[WC] CdMg3Se4 (space group P-43m, cubic) (remark: doubtful: it includes the strain energy of another functional's geometry): mixing energy relative to CdSe and MgSe in the F-43m structure = 0.943 meV atom⁻¹
[PET-MAD-S 1.6 (machine-learned potential)] Cd3MgSe4 (space group P-43m, cubic): mixing energy relative to CdSe and MgSe in the F-43m structure = 2.108 meV atom⁻¹